DFT (r2SCAN) predicts that Sn2Ca3BaSb4 [C2, No. 5] has an electronic density of states near the Fermi level (within about 0.2 eV) of 0.333 states/eV per atom.
DFT (LDA) gives LaSrF5 [P4/mmm, No. 123] a calculated band gap E_g of 5.43 eV.
evGW0@r2SCAN predicts that GeAsS3 [C2/m, No. 12] (on the lattice of SiAsS3) has a calculated minimum vertical band gap of 2.488 eV and a median energy of optical transitions of 5.047 eV.
DFT (r2SCAN) gives InKTe [Cmcm, No. 63] a length of lattice vector a of 4.410 Å, a cell length b of 18.74 Å, a unit cell dimension c of 5.371 Å, a crystallographic density D_x of 4.212 g/cm³ and an average nearest-neighbor distance of 3.139 Å.